Calculated properties

- monoclinic WNbTaHfC4 (space group No. 8), uniaxial strain ∥ [001]: -0.5%: PET-OMat-S (machine-learned potential) volume per atom 11.3 Å^3/atom
- hexagonal AuGdGe (space group No. 194): PET-OMat-S (machine-learned potential) E_f -0.83 eV per atom
- hexagonal Pt3Mn (space group No. 194), lattice fixed to that of MnFe3: PBEsol+DMFT largest local d moment surviving at long times in the paramagnet 1.121 μ_B, max. d-shell μ_inst 2.214 μ_B, QP mass enhancement 1.624
- Li2SnF6 (space group P321), +2% biaxial strain in the (10-10) plane, other dimensions held: DFT-r2SCAN elastic strain energy 2.670 meV per atom, average in-plane stress (tensile positive) 1.762 GPa
- tetragonal BiCdBaNa (space group No. 129): DFT-HSE06 E_f -0.43 eV per atom
- tetragonal ordered Cs0.25Rb0.25K0.5CaAs (space group No. 107): SevenNet-l3i5 (machine-learned potential) shear modulus (VRH average) 8.73 GPa, polycrystalline Young's modulus (Hill) 22.52 GPa, C11 36.65 GPa, C12 7.57 GPa, C13 12.41 GPa, C33 23.82 GPa
- Mg2Cd3ZnS6 (space group P2/m), -2% uniaxial strain along [001]: DFT-PBEsol (remark: doubtful: the gap is so narrow that the bands may be crossed or inverted) calculated energy band gap 0.08 eV
- tetragonal Au4W (space group No. 87), uniaxial strain ∥ [100]: +2%: DFT-PBEsol volume per atom 16.8 Å^3/atom
- orthorhombic dinickel silicide (Ni2Si) (space group No. 62), -2.25% (100) biaxial strain: DFT-HSE06 calculated energy band gap 0.00 eV [experiment: unstrained Ni2Si (Pnma): band gap = 0 eV (metallic, no gap)]
- orthorhombic Sn4CuLiZrHf (space group No. 25): r2SCAN-L (remark: doubtful: it includes the strain energy of another functional's geometry) E_f -0.27 eV per atom
- chalcopyrite ZnSnAs2 (space group I-42d), -0.75% biaxial strain in the (001) plane: N12 elastic strain energy 0.868 meV per atom, average in-plane stress (tensile positive) -0.679 GPa
- hexagonal ordered Li3As0.5Sb0.5 (space group No. 187): DFT-PBEsol harmonic mean of the directional hole effective masses 0.408 m₀, shear modulus (VRH average) 27.27 GPa, polycrystalline Young's modulus (Hill) 63.80 GPa, C11 81.41 GPa, C12 19.21 GPa
- Hg3Cu7 (space group C2/m): DFT-r2SCAN density ρ 12.06 g/cm^3, average nearest-neighbor distance 2.613 Å, cell parameter a 13.99 Å, unit-cell edge length b 3.947 Å, unit-cell edge length c 5.406 Å, lattice angle β of the conventional cell 105.1 °
- La5PSb4 (space group I4/mmm): GAM E_f -0.85 eV per atom
- cubic Cd12V (space group No. 204): PBEsol+DMFT largest local d moment surviving at long times in the paramagnet 3.735 μ_B, max. d-shell μ_inst 3.912 μ_B
- trigonal Co2Si3 (space group No. 164): PET-OMat-S (machine-learned potential) volume per atom 12.0 Å^3/atom